DFT results

KTbTe4 (P4/nbm) by PBE => cell volume per atom 35.0 Å3/atom